{"compound": "unsupported 8-cation-layer Hf0.5Zr0.5O2 (011) slab cleaved from the centrosymmetric orthorhombic Pbcn phase", "system": "indexing cell: 4.9 × 5.7 × 5.2 Å, cation order: alternating Hf/Zr planes, H2O coverage: 3 per 38 Å² cell on each face", "method": "r²SCAN+rVV10", "remark": "not checked against measurements; sensitive to the arrangement of H", "mean cation q_Bader (cation layer 7 from the higher-E_vac face) [e]": 2.67, "mean cation q_Bader (cation layer 8 from the higher-E_vac face) [e]": 2.69}